triclinic C₁₂H₅N₅O₂S₆ (space group P1̄) by r2SCAN+rVV10 → shortest C–H distance 1.08 Å, shortest O–N distance 1.23 Å, shortest C–N distance 1.33 Å, C–C nearest-neighbor distance 1.34 Å, shortest N–S distance 1.61 Å, shortest C–S distance 1.72 Å
Ba2Sc2Sb2As (space group I4/mmm) by r2SCAN+rVV10 → shortest Sc–As distance 2.52 Å, shortest Ba–As distance 3.11 Å, shortest Sc–Sb distance 3.25 Å
MgIn (space group I41/amd) by DFT (r2SCAN) → shortest Mg–In distance 3.13 Å
hexagonal Mg1 Sb2 Zr6 (space group P6̄2m) by DFT (r2SCAN) → shortest Mg–Zr distance 2.76 Å, shortest Zr–Sb distance 2.96 Å
monoclinic Cu2 K1 Mg2 O12 V3 (space group C2/c) by DFT (r2SCAN) → shortest V–O distance 1.67 Å, shortest Cu–O distance 1.91 Å, shortest Mg–O distance 2.03 Å, shortest K–O distance 2.62 Å
hexagonal Au2 Ca3 Pd1 Sn3 (space group P6̄2m) by DFT (r2SCAN) → shortest Pd–Sn distance 2.81 Å, shortest Au–Sn distance 2.91 Å, shortest Ca–Pd distance 3.09 Å
orthorhombic Ca1 Cu10 Mg1 (space group Pmmm) by DFT (r2SCAN) → Cu–Cu nearest-neighbor distance 2.42 Å, shortest Mg–Cu distance 2.74 Å, shortest Ca–Cu distance 2.90 Å
tetragonal Ba1 Ga1 Ge2 Pd1 (space group I4̄m2) by DFT (r2SCAN) → shortest Ga–Ge distance 2.61 Å, shortest Pd–Ge distance 2.61 Å, shortest Ba–Ge distance 3.43 Å
VRhPt2 (space group Amm2) by DFT (r2SCAN) → shortest Rh–Pt distance 2.69 Å, shortest V–Pt distance 2.69 Å, shortest V–Rh distance 2.69 Å
Rb2NaCrH6 (space group Fm-3m) by DFT (r2SCAN) → shortest Cr–H distance 1.77 Å, shortest Na–H distance 2.41 Å, shortest Rb–H distance 2.97 Å
tetragonal Au1 Ca8 P5 (space group I4̄) by DFT (r2SCAN) → shortest Ca–P distance 2.84 Å, shortest Ca–Au distance 3.05 Å
cubic Ga1 Ru1 Ta1 V1 (space group F4̄3m) by DFT (r2SCAN) → shortest Ta–Ru distance 2.69 Å, shortest Ta–V distance 2.69 Å, shortest V–Ga distance 2.69 Å
hexagonal Ge3 La1 Pt6 Si1 (space group P6̄m2) by DFT (r2SCAN) → shortest Pt–Ge distance 2.47 Å, shortest Pt–Si distance 2.48 Å, shortest La–Ge distance 3.15 Å
tetragonal Cu1 Ir1 Ti4 (space group P4/mmm) by DFT (r2SCAN) → shortest Ti–Ir distance 2.67 Å, shortest Ti–Cu distance 2.69 Å
monoclinic C₁₄H₁₆N₂O₆ (space group P2₁/c) by r2SCAN+rVV10 → shortest H–N distance 1.02 Å, shortest C–H distance 1.08 Å, shortest C–O distance 1.21 Å, C–C nearest-neighbor distance 1.39 Å
tetragonal Mn2 Sc1 Si2 Y1 (space group P4mm) by DFT (r2SCAN) → shortest Mn–Si distance 2.52 Å, shortest Sc–Si distance 2.88 Å, shortest Y–Si distance 2.92 Å
rhombohedral MnTiO₃ (manganese titanate) (space group R3̄c) by r2SCAN+U → shortest Ti–O distance 1.96 Å, shortest Mn–O distance 2.06 Å
rhombohedral Fe1 O24 P6 Ta3 (space group R3) by r2SCAN+U → shortest P–O distance 1.49 Å, shortest Ta–O distance 1.94 Å, shortest Fe–O distance 1.98 Å
monoclinic Mn1 Pt1 Se4 (space group C2/m) by r2SCAN+rVV10 → shortest Mn–Se distance 2.49 Å, shortest Pt–Se distance 2.51 Å
monoclinic Ag1 Au1 Ga1 Mg2 (space group P2₁/m) by DFT (r2SCAN) → shortest Ag–Ga distance 2.61 Å, shortest Au–Ga distance 2.67 Å, shortest Mg–Ag distance 2.77 Å, shortest Mg–Ga distance 2.85 Å
monoclinic Ac1 Bi1 K2 S4 (space group P2/m) by r2SCAN+rVV10 → shortest Bi–S distance 2.86 Å, shortest Ac–S distance 2.97 Å, shortest K–S distance 3.17 Å
cubic Cl6 Cu4 F1 Mn1 (space group F4̄3m) by r2SCAN+U → shortest Cu–F distance 2.14 Å, shortest Cu–Cl distance 2.27 Å, shortest Mn–Cl distance 2.50 Å
triclinic Ir6 Mn1 Ni2 (space group P1̄) by DFT (r2SCAN) → shortest Mn–Ni distance 2.58 Å, Ir–Ir nearest-neighbor distance 2.60 Å, shortest Ni–Ir distance 2.61 Å
Rb4IrF10 (space group I4/m) by DFT (r2SCAN) → shortest Ir–F distance 1.99 Å, shortest Rb–F distance 2.69 Å
monoclinic Hf1 La2 P4 Sc1 (space group P2/m) by DFT (r2SCAN) → shortest Hf–P distance 2.68 Å, shortest Sc–P distance 2.72 Å, shortest La–P distance 2.94 Å
monoclinic Li3 Sc2 Se6 Tm1 (space group C2/m) by DFT (r2SCAN) → shortest Sc–Se distance 2.72 Å, shortest Li–Se distance 2.74 Å, shortest Tm–Se distance 2.79 Å
monoclinic Be1 Ce1 Rb1 Se3 (space group P2₁/m) by r2SCAN+rVV10 → shortest Be–Se distance 2.18 Å, shortest Ce–Se distance 2.93 Å, shortest Rb–Se distance 3.43 Å
rhombohedral Ho1 N2 Y1 (space group R3̄m) by DFT (r2SCAN) → shortest Ho–N distance 2.43 Å, shortest Y–N distance 2.44 Å
tetragonal Ni5 W1 Zn4 (space group P4/mmm) by DFT (r2SCAN) → shortest Ni–Zn distance 2.48 Å, shortest W–Ni distance 2.62 Å
monoclinic F6 La1 Rb3 (space group C2/m) by DFT (r2SCAN) → shortest La–F distance 2.33 Å, shortest Rb–F distance 2.74 Å
orthorhombic Ca2 Pd1 Sr1 (space group Cmcm) by DFT (r2SCAN) → shortest Ca–Pd distance 3.02 Å, shortest Sr–Pd distance 3.14 Å
rhombohedral Ir1 V3 Zr2 (space group R3̄m) by DFT (r2SCAN) → V–V nearest-neighbor distance 2.59 Å, shortest V–Ir distance 2.60 Å, shortest Zr–Ir distance 3.04 Å